Simulation summary

Compound & Space group & Method & Remark & Enthalpy of mixing ΔH_mix from the Fd-3m end members MgAl2O4 and ZnAl2O4 [meV atom⁻¹] \\
\hline
cubic ordered Mg0.5Zn0.5Al2O4 & F-43m & AM05 & doubtful: it includes the strain energy of another functional's geometry & -1.752 \\